Calculated properties

* C15 LaRu2 (111) surface, a half layer of Ru termination above La: r²SCAN work function 2.44 eV
* triclinic CaZrGeO5 [P-1, No. 2], N_{O}, site 2i at 0.31 0.89 0.63, in the growth that favours it most: r2SCAN with HSE06 band edges (remark: further charges may be stable) formation energy with Fermi level at valence band top (charge +3) -2.40 eV, formation energy with Fermi level at valence band top (charge +2) -0.81 eV, formation energy with Fermi level at valence band top (charge +1) 1.12 eV, formation energy with Fermi level at valence band top (charge 0) 3.06 eV, formation energy with Fermi level at valence band top (charge -1) 5.38 eV
* ZnSe, interstitial Ga (Ga_{i}) diffusion, q=+1: HSE06 migration barrier (in all three dimensions) 0.78 eV
* tetragonal CuGa3As2Se2 (114) surface [P-4m2, No. 115], CuGa3As2Se2 termination above CuGa3As2Se2, from the bulk band edges: r²SCAN ionization energy 4.80 eV
* V0.5Rh1.5O3 [R-3c, No. 167], statistically disordered mixed crystal: r2SCAN+U mean nearest neighbour distances (V–O) 2.03 Å, mean nearest neighbour distances (Rh–O) 2.05 Å
* MgGe2O5 [P-1], Ge vacancy, site 2i at 0.31 0.68 0.76, in the growth that favours it most: r2SCAN with HSE06 band edges (remark: further charges may be stable) formation energy with Fermi level at valence band top (charge -4) 16.08 eV
* monoclinic HfO2 [P2_1/c, No. 14], Sr_{Hf}–Y_{Hf} pair: HSE06 (remark: the host may rearrange around Sr_Hf–Y_Hf(-1)) metastable transition level above valence band (-1/-2) 2.05 eV, metastable transition level below conduction band (-1/-2) 3.64 eV
* rhombohedral ordered Ga0.5Al0.5F3 [R-3, No. 148], H_{i}: r2SCAN with HSE06 band edges emission width at 300 K (hole capture at charge -1) 1.18 eV
* monoclinic ordered CuInSe1.5S0.5 [C2, No. 5], F_{Se}, site 2a at 0 0.77 0, in the growth that favours it most: r2SCAN with HSE06 band edges formation energy with Fermi level at valence band top (charge +1) 0.50 eV, formation energy with Fermi level at valence band top (charge 0) 1.37 eV, formation energy with Fermi level at valence band top (charge -1) 2.46 eV
* BiAuO3 [Pnma], O vacancy, site 8d at 0.12 0.55 0.69: r2SCAN+rVV10 with HSE06 band edges (remark: further charges may be stable) transition level above valence band (+1/0) 0.84 eV, transition level below conduction band (+1/0) 1.18 eV
* Ce2Mo2C3 [C2/m], (100) surface, ending in C over Ce: r²SCAN work function 4.13 eV
* hexagonal SrC6 (0001) surface [P6_3/mmc, No. 194], a half layer of Sr termination above 6 C: r²SCAN tensile surface stress averaged over directions 1.7 N/m
* hexagonal Ta3GaC2 (10-11) surface [P6_3/mmc, No. 194], Ga (out of GaC) termination above Ta, Ta, C (out of GaC), Ta, C, GaC and Ta: r²SCAN work function 3.91 eV
* Si, Cr_{i}: r2SCAN with HSE06 band edges unpaired electrons (charge +1) 5, unpaired electrons (charge 0) 4
* hexagonal Y3CuGeS7 (10-10) surface [P6_3, No. 173], S termination above S and Y: r²SCAN outer atoms move out from slab middle (S) -0.03 Å
* triclinic RuP3 (100) surface [P-1, No. 2], P termination above 2 P: r²SCAN tensile surface stress averaged over directions 0.4 N/m